{"formula": "amorphous In-Ga-Zn oxide (In:Ga:Zn = 1:3:2)", "case": "O atom (bonded to 1 In and 2 Ga; 3.94 Å from the defect) at interstitial H (charge +1; as a hydroxyl; nearest metals Ga at 2.5 Å, Ga at 2.5 Å, Ga at 3.3 Å, Zn at 3.4 Å and Ga at 3.5 Å)", "xc": "DFT-r2SCAN", "remark": "such values missed their lab check; a learned potential made the glass", "C_Q(¹⁷O) [MHz]": 4.32, "quadrupolar asymmetry": 0.20}
{"formula": "N_O point defect close to the interface of amorphous Al2O3 on amorphous InGaZnO4", "case": "distance from interface 1 into the amorphous InGaZnO4: 6.5 Å", "xc": "TASK", "remark": "one site in one model; a metastable level in HSE06; the glass itself may hold the carrier; includes a wider rearrangement of the stack; the same calculation in HSE06 missed its lab check", "E(+4/+3) − EV, with EV of amorphous InGaZnO4 [eV]": 0.06}
{"formula": "a shorted capacitor of polar (Pca21) Hf0.5Zr0.5O2 (001) between LaO-ended LaNiO3(001) electrodes", "case": "8 cation planes thick, ordered alloy, cubic perovskite LaNiO3 strained to fit the film, abrupt single-domain model, polarization counted from cubic fluorite", "xc": "r2SCAN+rVV10", "remark": "this method missed its lab check; the electrode is strained by up to 6.2%; an electrode reconstructed; includes any change in the interface's bonding", "change in electron Schottky barrier height on polarization reversal (P away from minus toward the electrode) [eV]": 0.37, "effective screening length [Å]": 0.032}
{"formula": "β-Ga2O3", "sg": "#12", "case": "C-Li pair (C_O–Li_i), charge 0, spin 1/2, on the O site with 4 Ga at a mean 2.01 Å, about C1 symmetry, nucleus: Ga with 3 O at 1.82 to 1.94 Å, 1 C at 1.92 Å and 1 Li at 2.33 Å, 1.92 Å from the atom with the most spin", "xc": "DD-PBE0 on HSE06 geometries", "remark": "this charge is never the stable one; the sign means little, as η is near 1", "CQ(⁶⁹Ga) [MHz]": 39.1}